First-principles data

Calculations on Sr(PF6)F in P-1 (gap: G0W0) with the Bethe-Salpeter equation (on r²SCAN's bands) yield a binding energy of the lowest singlet exciton by the Bethe-Salpeter equation of 1.495 eV, a height of the first bright exciton above the lowest singlet of 115 meV, a separation of the lowest singlet from the first that isn't dark of 78 meV, a total oscillator strength of the first bright exciton of 0.23 per nm³, a best-polarised oscillator strength of the first bright exciton of 0.7 per nm³ and a height of the lowest singlet exciton above the lowest triplet of 275.4 meV. With linear response in PBEsol, we obtain for RaNbO3 in No. 166 an electron-phonon coupling λ of 0.25. Calculations on ZrSiTe in No. 164 with rev-vdW-DF2 yield a formation energy of -0.7 eV/atom. With HSE06, we obtain for MgThO3 in No. 62 a calculated band gap of 6.6 eV. With HSE06, on the structure from r²SCAN, we obtain for TiWB2O8 in No. 119 an electronic permittivity in HSE06 of 5.37. With HSE06+D3, we obtain for ordered Sn0.5Ge0.5 in No. 186 a calculated least direct gap of 0.18 eV, a calculated band gap with spin-orbit coupling of 0.00 eV, a density of 5.75 g/cm³ and an energy above competing phases of 46 meV/atom. With r²SCAN+rVV10, we obtain for PdIn in No. 221 a density of 10.69 g/cm³, an energy above competing phases of -6 meV/atom, a cohesive energy of 4.13 eV/atom and a states at Fermi level of 0.31 per eV per atom. With r²SCAN+rVV10 with independent particles and HSE06's gap, we obtain for RbAuS in Cmcm (gap: HSE06, wavelength: 589, thickness: 500) an electronic permittivity by independent particles of 4.67. With r2SCAN, we obtain for V2FeBe3 in No. 194 a volume of 10 Å³/atom. With r2SCAN, we obtain for HfPtSn in F-43m a density of 12.80 g/cm³, an energy above competing phases of -231 meV/atom and a cohesive energy of 6.19 eV/atom. With r2SCAN, we obtain for FeCoAlSi in No. 216 a density of 6.60 g/cm³, an energy above competing phases of 20 meV/atom, a cohesive energy of 4.81 eV/atom and a states at Fermi level of 0.21 per eV per atom. With at 0 K, r²SCAN, we obtain for hexagonal Rb2GeF6 in No. 186 a largest clamped Pockels coefficient r of 0.47 pm/V, a clamped n³r in the best direction of 1.4 pm/V and a largest clamped n³r over the permittivity along the field of 0.24 pm/V. Calculations on Cd3In2Te5Cl2 in No. 51 with r²SCAN+rVV10 yield a density-of-states mass of the electrons of 0.18 mₑ, an electron mass in the lightest direction of 0.14 mₑ, an electron mass in the heaviest direction of 0.22 mₑ, an electrons' distance to the next band at their edge of 0.50 eV, a density-of-states mass of the holes of 1.06 mₑ and a hole mass in the lightest direction of 0.23 mₑ. With DD-r²SCANH with spin-orbit coupling, we obtain for RbGaSn2O6 in No. 12 an excess of the least direct gap over the band gap by DD-r2SCANH of 0.07 eV. Calculations on Sc2TaN3 in No. 194 with r2SCAN yield a volume of 11 Å³/atom. With r2SCAN, we obtain for LiCu2P2 in No. 139 a formation energy of -0.4 eV/atom. Calculations on Li2SnTe2 in No. 164 with r²SCAN+rVV10 yield a density of 4.85 g/cm³, an energy above competing phases of 31 meV/atom and a cohesive energy of 3.13 eV/atom. With PBEsol, quasi-harmonic to first order, we obtain for BaSr in Pm-3m a mean linear thermal expansion at 300 K by PBEsol of 23.3 10⁻⁶/K, a mean Grüneisen parameter at 300 K by PBEsol of 0.95 and a thermal pressure coefficient at 300 K by PBEsol of 0.73 MPa/K. With r²SCAN+rVV10, we obtain for InGaS3 in No. 36 a density of 4.18 g/cm³, an energy above competing phases of -9 meV/atom and a cohesive energy of 3.78 eV/atom. Calculations on Hf2TaO2N3 in Cmcm with r2SCAN yield a magnetic moment of 0.0 μB/atom. Calculations on Ba2Ca2TlSb in No. 99 with r2SCAN yield a volume of 39 Å³/atom. Calculations on RbSb2(PO4)(SO4)2 in P-1 with the Bethe-Salpeter equation (on r²SCAN's bands, from G0W0's gap) yield a calculated photon energy of the first bright exciton (counted from G0W0's gap) of 5.92 eV. Calculations on K2MgTa2O7 in No. 166 with r2SCAN (remark: or more) yield a hole mass in the heaviest direction of 50 mₑ. With DD-r²SCANH with spin-orbit coupling, we obtain for RbLiTe in P4/nmm a calculated band gap of 3.7 eV.